DFT results

Al migration by the vacancy mechanism in TiO2 (rutile, on Ti's site, paired with a vacancy of Ti, charge -5) was studied in DFT-r2SCAN (remark: The guest and the vacancy have formal charges of one sign, so they may repel, and be kept together only by the definition; this method missed its lab check), where its migration energy for three-dimensional diffusion equals 1.70 eV.